DFT results

DD-PBE0 on r²SCAN geometries run on an extra Ru atom in organosilicate glass (SiCOH) with one methyl group to each Si, mean over cells' lowest sites (remark: not checked against measurements; the glass is a bond-switching model) finished: (0/-) defect level above the top of the valence band = 6.83 eV
RPBE ΔSCF on r²SCAN+rVV10 geometries run on clean (100) facet of the cubic polymorph of TaN (distorted structure), Hf atom (bonded to 4 Cl, and to N of the surface) of intact adsorbed HfCl4, adsorbate coverage of 0.65 per nm² (remark: its lab check passed, but had no case like this; the thin slab distorts; the surface is metastable, as it has a lower form; the slab is probably too thin, so it may be 0.4 eV off; its calibration, in a metal, may not carry over; less sure for a transition metal in a compound) finished: EB(Hf 4f7/2) (EF = 0, calibrated to one experimental line) = 15.52 eV